DFT results

Task: estimate the LAK on r²SCAN geometries result for an O atom (neighbours Ga at 1.95 Å (which has 4 O), Zn at 1.99 Å (4 O), In at 2.22 Å (4 O), In at 2.27 Å (6 O); 2.79 Å from the defect) at an O vacancy (charge +1; the missing O was bonded to 4 In; nearest metals In at 1.8 Å, In at 2.1 Å, In at 2.2 Å, In at 2.6 Å and In at 3.6 Å) in amorphous In-Ga-Zn oxide (In:Ga:Zn = 4:1:1) (remark: not checked against measurements; a learned potential made the glass; this form is never the stable one in HSE06).
Answer: oxygen-17 isotropic hyperfine coupling (HFC) -62.4 MHz, principal value of A(¹⁷O) with the smallest magnitude -49.4 MHz, ¹⁷O hyperfine tensor eigenvalue of second-largest magnitude -49.6 MHz and ¹⁷O hyperfine coupling A_zz (largest-magnitude principal value) -88.2 MHz

Task: estimate the HSE06 result for interstitial Ti in wurtzite GaN (P63mc) (charge +1, spin 3/2, about C3v symmetry, nucleus: Ti with 6 N at 2.18 to 2.38 Å and 6 Ga at 2.34 to 2.56 Å, part of the defect and with the most spin) (remark: not checked against measurements; the ground state is unsure).
Answer: ⁴⁷Ti quadrupolar coupling constant 2.82 MHz and nuclear quadrupole coupling asymmetry η 0.00